compound & symmetry & theory & result & experimental value \\
\hline
Sr2ScNbO6 & Fm-3m & BEEF-vdW & Hill-averaged Poisson ratio 0.244; longitudinal sound speed in the polycrystalline material 7.316 km/s; shear sound speed (polycrystalline) 4.256 km/s; θ$_D$ from elastic constants 587.9 K & - \\
Rb2CaMgF6 & Fm-3m & PBEsol & Hill-averaged Poisson ratio 0.260; longitudinal sound speed in the polycrystalline material 5.339 km/s; shear sound speed (polycrystalline) 3.040 km/s; θ$_D$ from elastic constants 406.1 K & - \\
Cu$_3$Nb & I4/mmm & PBEsol & Hill-averaged Poisson ratio 0.366 & - \\
Pt$_2$YSr & Amm2 & PBEsol & Hill-averaged Poisson ratio 0.323; longitudinal sound speed in the polycrystalline material 3.351 km/s; shear sound speed (polycrystalline) 1.713 km/s; θ$_D$ from elastic constants 199.9 K & - \\
GaNi$_2$Pd & P4/mmm & PBEsol & Hill-averaged Poisson ratio 0.331; longitudinal sound speed in the polycrystalline material 5.460 km/s; shear sound speed (polycrystalline) 2.742 km/s; θ$_D$ from elastic constants 397.9 K & - \\
Au$_5$Y & F-43m & PBEsol & Hill-averaged Poisson ratio 0.382; longitudinal sound speed in the polycrystalline material 3.519 km/s; shear sound speed (polycrystalline) 1.537 km/s; θ$_D$ from elastic constants 194.0 K & - \\
Re$_4$TiSc & F-43m & PBEsol & Hill-averaged Poisson ratio 0.381; longitudinal sound speed in the polycrystalline material 4.935 km/s; shear sound speed (polycrystalline) 2.166 km/s; θ$_D$ from elastic constants 286.6 K & - \\
cubic SnBaO$_3$ & - & PBEsol & Hill-averaged Poisson ratio 0.237; longitudinal sound speed in the polycrystalline material 6.240 km/s; shear sound speed (polycrystalline) 3.661 km/s; θ$_D$ from elastic constants 500.9 K & Poisson's ratio 0.22 (cubic, ceramic), longitudinal speed of sound 6150 m/s (cubic, single crystal, 298 K), transverse speed of sound 3814 m/s (cubic, ceramic, about 95% dense, ultrasonic pulse-echo), Debye temperature 497 K (cubic, single crystal, calorimetric, undoped, flux-grown, specific heat) \\
W$_3$Te & Pm-3n & PBEsol & Hill-averaged Poisson ratio 0.362; longitudinal sound speed in the polycrystalline material 4.553 km/s; shear sound speed (polycrystalline) 2.116 km/s; θ$_D$ from elastic constants 277.2 K & - \\
HfTi3CN3 & Pm-3m & PBEsol & Hill-averaged Poisson ratio 0.213; longitudinal sound speed in the polycrystalline material 8.502 km/s; shear sound speed (polycrystalline) 5.133 km/s; θ$_D$ from elastic constants 783.2 K & - \\
SnInAu$_2$ & Pm & PBEsol & Hill-averaged Poisson ratio 0.404; longitudinal sound speed in the polycrystalline material 2.939 km/s; shear sound speed (polycrystalline) 1.180 km/s; θ$_D$ from elastic constants 144.4 K & - \\
CdSiF6 & Fm-3m & AM05 & Hill-averaged Poisson ratio 0.354 & - \\
GaPtTiLi & F-43m & PBEsol & Hill-averaged Poisson ratio 0.279; longitudinal sound speed in the polycrystalline material 5.162 km/s; shear sound speed (polycrystalline) 2.858 km/s; θ$_D$ from elastic constants 394.0 K & - \\
antiperovskite SnSr$_3$O & Pm-3m & r²SCAN & Hill-averaged Poisson ratio 0.181; longitudinal sound speed in the polycrystalline material 4.585 km/s; shear sound speed (polycrystalline) 2.861 km/s; θ$_D$ from elastic constants 311.5 K & - \\
Mg7In & Fm-3m & PBEsol & Hill-averaged Poisson ratio 0.262; longitudinal sound speed in the polycrystalline material 5.127 km/s; shear sound speed (polycrystalline) 2.914 km/s; θ$_D$ from elastic constants 341.6 K & - \\
PtRhRuW & Pmmm & PBEsol & Hill-averaged Poisson ratio 0.268; longitudinal sound speed in the polycrystalline material 5.790 km/s; shear sound speed (polycrystalline) 3.262 km/s; θ$_D$ from elastic constants 445.9 K & - \\
GaPtYSr & Amm2 & PBEsol & Hill-averaged Poisson ratio 0.324; longitudinal sound speed in the polycrystalline material 3.368 km/s; shear sound speed (polycrystalline) 1.720 km/s; θ$_D$ from elastic constants 195.7 K & - \\
Ba3GaO & Pm-3m & HSE06 & Hill-averaged Poisson ratio 0.305; longitudinal sound speed in the polycrystalline material 3.256 km/s; shear sound speed (polycrystalline) 1.725 km/s; θ$_D$ from elastic constants 180.4 K & - \\
CoMn$_3$B$_2$ & Fmm2 & PBEsol & Hill-averaged Poisson ratio 0.299; longitudinal sound speed in the polycrystalline material 7.968 km/s; shear sound speed (polycrystalline) 4.265 km/s; θ$_D$ from elastic constants 694.5 K & - \\
Mo$_4$HfSc & F-43m & HISS & Hill-averaged Poisson ratio 0.344; longitudinal sound speed in the polycrystalline material 5.566 km/s; shear sound speed (polycrystalline) 2.714 km/s; θ$_D$ from elastic constants 347.9 K & - \\
Na3AuO & Pm-3m & LDA & Hill-averaged Poisson ratio 0.252; longitudinal sound speed in the polycrystalline material 3.734 km/s; shear sound speed (polycrystalline) 2.149 km/s; θ$_D$ from elastic constants 273.1 K & - \\
ZnRhSc$_2$ & P4/mmm & PBEsol & Hill-averaged Poisson ratio 0.317; longitudinal sound speed in the polycrystalline material 5.216 km/s; shear sound speed (polycrystalline) 2.700 km/s; θ$_D$ from elastic constants 349.6 K & - \\
LuSr$_2$AsO$_6$ & Fm-3m & PBEsol & Hill-averaged Poisson ratio 0.263; longitudinal sound speed in the polycrystalline material 6.428 km/s; shear sound speed (polycrystalline) 3.646 km/s; θ$_D$ from elastic constants 517.9 K & - \\
Ru$_3$ZrB & Pm-3m & PBEsol & Hill-averaged Poisson ratio 0.252; longitudinal sound speed in the polycrystalline material 6.824 km/s; shear sound speed (polycrystalline) 3.928 km/s; θ$_D$ from elastic constants 544.0 K & - \\